Calculated properties

Crystal, System, Method, Remark, Result
α-cristobalite SiO₂(101) surface with 4.9 single silanol groups per nm², "band of the rock of CH3 bonded to Si (mixed with the antisymmetric Si-C stretch of CH3 bonded to Si; the 3rd highest in wavenumber of 3 such; one mode per cell) at the reacting site before the step O-SiMe3* + BCl3 → O-BCl2* + SiMe3Cl (earlier: SiMe3(NMe2) binds at O-H and loses NMe2 as HNMe2), simulation cell of 1.6 nm²", DFT (PBEsol), such values missed their lab check in r2SCAN+rVV10, harmonic wavenumber 670 cm-1
hydroxyl-terminated monoclinic HfO₂(-111) with 2.3 terminal and 2.3 bridged OH per nm², "band of the bend of CH bonded to two C and Hf (mixed with the C-C stretch of CH bonded to two C and Hf; the 4th highest in wavenumber of 6 such; 4 modes per cell) at the reacting site after the step O-H* + HfCp2Cl2 → O-Hf(C5H5)2Cl* + HCl, simulation cell of 1.3 nm²", DFT (PBEsol), not checked against measurements; the product may have lower forms, "infrared intensity (per cell, field normal to the surface) 12 km/mol"